Calculated properties

Calculations on an In atom (bonded to 6 O; 3.40 Å from the defect) at an O vacancy holding one H (charge +1; as H on metal; the missing O was bonded to 2 Ga and 1 Zn; nearest metals Ga at 1.8 Å, Ga at 2.0 Å, Zn at 2.7 Å, Zn at 2.9 Å and Zn at 3.2 Å) in a-InGaZnO4 obtained at a quenching rate of 3 K ps⁻¹ with r2SCAN (remark: such values missed their lab check, which had only other elements; a learned potential made the glass) yield a quadrupole coupling C_Q of ¹¹⁵In of -136 MHz and a field-gradient asymmetry η of 0.72.